Computed values

crystal  system  theory  result
monoclinic P21/c Hf0.5Zr0.5O2 co-doped with Zn (3.12%) and W (3.12%) on the cation sublattice  0 GPa, Hf15Zr15ZnWO64 quasirandom supercell, single configuration  r2SCAN+rVV10  mean Born effective charge of Zn 2.64 e; mean Born effective charge of Hf 5.21 e; mean Born effective charge of Zr 5.27 e; mean Born effective charge of W 6.75 e; mean Born effective charge of O -2.60 e
Cd-substituted wurtzite ZnO (25% cation-site substitution)  (0001) film, in-plane biaxial strain -3%, a single quasi-random Zn36Cd12O48 configuration  r2SCAN+rVV10  mean Born effective charge of Zn (perpendicular to c) 2.10 e; mean Born effective charge of Zn (along c) 2.23 e; mean Born effective charge of Cd (perpendicular to c) 2.19 e; mean Born effective charge of Cd (along c) 2.34 e; mean Born effective charge of O (perpendicular to c) -2.12 e; mean Born effective charge of O (along c) -2.26 e